First-principles data

We ran DFT-r2SCAN on PtRuNi$_{6}$ (P4/mmm) and found that its formation energy from the elements is 0.01 eV atom⁻¹.

When ZrNi9Sn2 (P4/mmm) is calculated with DFT-r2SCAN, the formation energy from the elements is -0.23 eV atom⁻¹.

When NdLa$_{2}$Na$_{3}$Te$_{6}$ (C2/m) is calculated with r²SCAN+rVV10, the formation energy from the elements is -1.62 eV atom⁻¹.

When TiRbCsBr$_{6}$ (P312) is calculated with r²SCAN+rVV10, the formation energy from the elements is -1.61 eV atom⁻¹.

When Ga$_{2}$Ta$_{4}$C (Pbam) is calculated with DFT-r2SCAN, the formation energy from the elements is -0.38 eV atom⁻¹.

When NpBa$_{3}$KS$_{6}$ (R-3c) is calculated with r²SCAN+rVV10, the formation energy from the elements is -2.10 eV atom⁻¹.

When Sc$_{2}$La$_{2}$Ge$_{2}$C (I4/mmm) is calculated with DFT-r2SCAN, the formation energy from the elements is -0.98 eV atom⁻¹.

We ran DFT-r2SCAN on ZnSc5S8 (F-43m) and found that its formation energy from the elements is -1.97 eV atom⁻¹.

When La2RuSe (P4mm) is calculated with r²SCAN+rVV10, the formation energy from the elements is -1.17 eV atom⁻¹.

When Zn$_{3}$CaFr$_{2}$F$_{12}$ (R-3m) is calculated with DFT-r2SCAN, the formation energy from the elements is -2.71 eV atom⁻¹.

When ordered Cu$_{3}$Ga$_{0.75}$Al$_{0.25}$ (P4/mmm) is calculated with DFT-r2SCAN, the formation energy from the elements is -0.12 eV atom⁻¹.

We ran DFT-r2SCAN on Sc$_{4}$C$_{2}$F (R-3m) and found that its formation energy from the elements is -1.30 eV atom⁻¹.

When Ir$_{3}$La$_{6}$Ge (P2$_{1}$/m) is calculated with DFT-r2SCAN, the formation energy from the elements is -0.78 eV atom⁻¹.

When Ta2PtSe4S2 (C2/m) is calculated with r²SCAN+rVV10, the formation energy from the elements is -0.85 eV atom⁻¹.

We ran r²SCAN+rVV10 on C$_{2}$H$_{6}$K$_{3}$O$_{8}$P (P-1) and found that its formation energy from the elements is -1.54 eV atom⁻¹.

When GaCoYbO$_{4}$ (R3m) is calculated with r²SCAN+U, the formation energy from the elements is -2.41 eV atom⁻¹.